An In atom (with a share of the trapped electrons; neighbours O at 2.19 and 2.36 Å; nearest metal Zn at 3.13 Å; 3.46 Å from the defect) at interstitial H (charge -1; as a hydroxyl; nearest metals Zn at 2.4 Å, Ga at 2.7 Å, In at 2.8 Å, In at 2.9 Å and Zn at 3.3 Å) in InGaZnO4 with an amorphous structure was studied in HSE06 on r2SCAN geometries (remark: such values missed their lab check, which had only other elements; a learned potential made the glass; metals trap two of the electrons, and in HSE06 such forms are almost never as stable as charge +1; includes a lasting rearrangement of the glass), where its quadrupole coupling C_Q of ¹¹⁵In equals -323 MHz and its field-gradient asymmetry η equals 0.68.